Calculated properties

ordered Ge0.875Si0.125C [R3m, rhombohedral]
functional: LDA
DOS within ~0.4 eV of EF: 0.155 states/eV per atom

Ba2CaRu3O9 [R-3m, rhombohedral]
functional: SevenNet-l3i5 (machine-learned potential)
bulk modulus B: 106 GPa